InAl3P4 (P-43m), Fe on Al's site, an ordered alloy by DFT-r2SCAN => distance from the Fe atom to its nearest neighbour, P (charge +1) 2.31 Å, displacement of the Fe atom from the lattice site (charge +1) 0.00 Å, distance from the Fe atom to its nearest neighbour, P (charge 0) 2.36 Å, displacement of the Fe atom from the lattice site (charge 0) 0.00 Å, distance from the Fe atom to its nearest neighbour, P (charge -1) 2.36 Å, displacement of the Fe atom from the lattice site (charge -1) 0.00 Å